Simulation summary

Crystal, System, Theory, Remark, Shortest Zr–O bond [angstrom], Maximum Zr–O bond length [angstrom], Substrate–adsorbate bond distance d(Zr–Cl) [angstrom]
"hydroxylated monoclinic ZrO2(-111), with 4.5 bridging OH per nm²", "surface Zr atom (bonded to 6 O, and to Cl of the adsorbate; 1.6 Å below the adsorbate-free surface's top heavy atom) beside the adsorbed product of the step O-H* + SiH2Cl2 → O-SiH2Cl* + HCl, coverage 0.75 per nm²", r²SCAN+rVV10, the product may have lower forms, 2.04, 2.29, 2.69